Within r2SCAN on r2SCAN+rVV10 geometries, a suspended 6-cation-layer-thick TiO2 membrane cut parallel to the (101) plane of anatase (I41/amd) (2×1 surface cell, unpassivated surfaces, 1 La_Ti and 1 F_O co-doping per 39 Å² supercell, dopants in the next-to-outermost cation layer) (remark: the same calculation in r2SCAN+rVV10 missed its lab check) is found to have a segregation energy relative to the film center (negative if favorable) of -0.224 eV per La. Within r2SCAN+rVV10, an m-HfO2 (-111) slab in vacuum (P21/c, 6 cation layers) (2×1 supercell, non-passivated, 2 La_Hf and 1 V_O in each 87 Å² cell, dopants placed in the outermost cation layer) (remark: this method missed its lab check) is found to have a segregation energy relative to the film center (negative if favorable) of -1.984 eV per La. Within PBEsol on r2SCAN+rVV10 geometries, a free-standing (101) film of 6 cation layers cut from tetragonal (P42/nmc) Hf0.5Zr0.5O2 (indexed on a 3.6 × 3.6 × 5.2 Å cell, Hf and Zr in alternate planes, with 2 H2O taken up on each face, doped with 1 La for Hf and 1 interstitial H per 45 Å² cell, dopants in the outermost cation layer at the face with the higher vacuum level before doping) (remark: the same calculation in r2SCAN+rVV10 missed its lab check) is found to have a segregation energy relative to the film center (negative if favorable) of -1.613 eV per La. Within r2SCAN on r2SCAN+rVV10 geometries, an unsupported (111) nanosheet comprising 6 cationic layers of orthorhombic Pca21-ZrO2 (polar along c, 1×2 in-plane supercell, 2 ion pairs adsorbed (OH⁻ on the positive side, H⁺ on the negative side), 2 substitutional lanthanum on zirconium sites and 1 oxygen vacancy per 92 Å² supercell, dopants in the cation plane nearest the negative polar surface) (remark: the same calculation in r2SCAN+rVV10 missed its lab check; includes a lasting rearrangement of the host) is found to have a segregation energy relative to the film center (negative if favorable) of -1.574 eV per La.